Simulation summary

r2SCAN predicts that a neutral As vacancy defect (site 4 of 7) in ordered GaAs0.875Sb0.125 (Pm, #6) (periodic cell with 32 atoms) has an average outward breathing displacement of the defect's nearest neighbours of -0.239 Å and a maximum change in position of a host atom of 0.765 Å. r2SCAN gives a neutral Hg vacancy defect (site 1 of 3) in ordered Mg0.2Hg0.6Zn0.2Te (Cm, #8) (periodic cell with 30 atoms) an average outward breathing displacement of the defect's nearest neighbours of -0.276 Å and a maximum change in position of a host atom of 0.339 Å. r2SCAN predicts that a neutral Na vacancy defect in Na2ZrF6 (sodium hexafluorozirconate) (P-31m, #162) (periodic cell with 27 atoms) has an average outward breathing displacement of the defect's nearest neighbours of 0.131 Å and a maximum change in position of a host atom of 0.372 Å. HSE06 predicts that a neutral Ba vacancy defect (6-fold site) in Ba4N2HBr (R-3m, #166) (periodic cell with 32 atoms) has an average outward breathing displacement of the defect's nearest neighbours of 0.238 Å and a maximum change in position of a host atom of 0.269 Å. r2SCAN+D3(BJ) gives neutral Se on the Te site (site 1 of 2) in ordered NbS0.5Se0.5Te (P3m1, #156) (periodic cell with 24 atoms) an average outward breathing displacement of the defect's nearest neighbours of -0.126 Å and a maximum change in position of a host atom of 0.129 Å. r2SCAN+rVV10 gives a neutral Se-on-S antisite (site 1 of 5) in Mo3S5Se (P3m1) (36-atom cell) an average outward breathing displacement of the defect's nearest neighbours of 0.029 Å and a maximum change in position of a host atom of 0.032 Å. r2SCAN gives neutral Au on the La site in LaAuS2 (Pmma, #51) (periodic cell with 32 atoms) an average outward breathing displacement of the defect's nearest neighbours of -0.060 Å and a maximum change in position of a host atom of 0.469 Å. r2SCAN predicts that a neutral Mn vacancy defect (next to 4 Mn and 8 Pd) in Mn3Pd4Zn (I4/mmm, #139) (periodic cell with 32 atoms) has an average outward breathing displacement of the defect's nearest neighbours of -0.040 Å and a maximum change in position of a host atom of 0.113 Å. r2SCAN+D3(BJ) predicts that a neutral S vacancy (site 1 of 7) in Hf3ZrS7Se (Pm) (24-atom cell) has an average outward breathing displacement of the defect's nearest neighbours of 0.069 Å and a maximum change in position of a host atom of 0.090 Å. r2SCAN gives a neutral Ga vacancy (9-fold site) in BaMg6Ga4 (P-6m2) (33-atom cell) an average outward breathing displacement of the defect's nearest neighbours of -0.045 Å and a maximum change in position of a host atom of 0.231 Å. r2SCAN predicts that neutral Y on the Bi site in YAuBi2 (P4/mmm, #123) (periodic cell with 32 atoms) has an average outward breathing displacement of the defect's nearest neighbours of -0.026 Å and a maximum change in position of a host atom of 0.403 Å. r2SCAN gives a neutral Sc vacancy defect (site 1 of 2) in Sc3GaAl2N6 (P-3m1, #164) (periodic cell with 48 atoms) an average outward breathing displacement of the defect's nearest neighbours of 0.080 Å and a maximum change in position of a host atom of 0.097 Å. HSE06 predicts that a neutral As vacancy in Al5P3As2 (C2) (30-atom cell) has an average outward breathing displacement of the defect's nearest neighbours of -0.240 Å and a maximum change in position of a host atom of 0.409 Å. PBEsol gives neutral Hg on the In site (site 1 of 3) in In4HgSe3 (Pmn2_1, #31) (periodic cell with 32 atoms) an average outward breathing displacement of the defect's nearest neighbours of 0.354 Å and a maximum change in position of a host atom of 1.376 Å. r2SCAN gives a neutral Sn-on-Sb antisite in Pd2Sn4Sb (R-3m) (28-atom cell) an average outward breathing displacement of the defect's nearest neighbours of -0.018 Å and a maximum change in position of a host atom of 0.086 Å. r2SCAN gives a neutral Sb vacancy defect in La2YSb2 (P4/mbm, #127) (periodic cell with 30 atoms) an average outward breathing displacement of the defect's nearest neighbours of -0.010 Å and a maximum change in position of a host atom of 0.114 Å.